Crystal, Case, Method, Remark, Result
clean NiSi(010) surface (indexed in Pnma with b as the shortest axis), "Cl atom (bonded to Si of the surface) of reacted WOCl4 (split into Cl3OW (on Ni and Si) and Cl (on Si)), coverage 0.89 per nm²", RPBE ΔSCF on r2SCAN+rVV10 geometries, "its lab check passed, but had no case like this; the thin slab distorts; the surface is metastable, as it has a lower form; other products may be lower", "core-level Cl 2p3/2 binding energy (from the Fermi level, calibrated to one measured line) 198.46 eV"
"Si(100)-(2×1):H,OH with one of each on every dimer and all OH along the same edge of the row", "Cl atom (in Cl2Hf; bonded to Hf; one of 2 alike) of the adsorbed product of the step O-H* + O-HfCl3* → (O)2HfCl2* + HCl (earlier: HfCl4 binds at O-H and loses Cl as HCl), coverage 0.85 per nm²", r2SCAN ΔSCF on r2SCAN+rVV10 geometries, "its lab check passed, but had no case like this; the product may have lower forms", "core-level Cl 2p3/2 binding energy (from the vacuum level of the adsorbate-free surface, calibrated to one measured line) 204.02 eV"
α-cristobalite SiO2(101) with 4.9 F per nm², "Cl atom (bonded to Zr; one of 4 alike) of intact adsorbed ZrCl4, coverage 0.61 per nm²", PBEsol ΔSCF on r2SCAN+rVV10 geometries, "its lab check passed, but had no case like this", "core-level Cl 2p3/2 binding energy (from the vacuum level of the adsorbate-free surface, calibrated to one measured line) 205.21 eV"
bare Ru(0001) slab, "Cl atom (in Cl2MoO; bonded to Mo, and to Ru of the surface) of the adsorbed product of the step MoO2Cl2 → MoOCl2* + O*, coverage 0.99 per nm²", RPBE ΔSCF on r2SCAN+rVV10 geometries, "its lab check passed, but had no case like this; the product may have lower forms", "core-level Cl 2p3/2 binding energy (from the Fermi level, calibrated to one measured line) 198.89 eV"
bare a-Al2O3 surface, "Cl atom (bonded to Al of the surface; one of 2 alike) of reacted SiCl4 (split into Cl2Si (on O) and 2 × Cl (on Al)), coverage 0.90 per nm²", r2SCAN ΔSCF on r2SCAN+rVV10 geometries, "its lab check passed, but had no case like this; one small patch, and a learned potential made the glass; other products may be lower", "core-level Cl 2p3/2 binding energy (from the vacuum level of the adsorbate-free surface, calibrated to one measured line) 204.45 eV"
"Mo(110)-(2×1)-O (θ = 1/2, 3-fold hollow sites)", "Cl atom (bonded to Mo; one of 2 alike) of intact adsorbed MoO2Cl2, coverage 0.89 per nm²", r2SCAN ΔSCF on r2SCAN+rVV10 geometries, "its lab check passed, but had no case like this; partly dissociated, with a bond stretched by over 18%", "core-level Cl 2p3/2 binding energy (from the Fermi level, calibrated to one measured line) 197.91 eV"
a-HfO2 (6.7 OH/nm²), "Cl atom (bonded to Hf; accepting an H bond from O; one of 3 alike) of intact adsorbed HfCl4, coverage 0.84 per nm²", PBEsol ΔSCF on r2SCAN+rVV10 geometries, "its lab check passed, but had no case like this; one small patch, and a learned potential made the glass", "core-level Cl 2p3/2 binding energy (from the vacuum level of the adsorbate-free surface, calibrated to one measured line) 203.08 eV"
bare Ir(111), "Cl atom (bonded to Ga) of intact adsorbed GaCl3, coverage 0.98 per nm²", RPBE ΔSCF on r2SCAN+rVV10 geometries, "its lab check passed, but had no case like this; at best metastable, as a reacted form is lower; a charge-transfer final state, so the main line may lie higher", "core-level Cl 2p3/2 binding energy (from the Fermi level, calibrated to one measured line) 198.05 eV"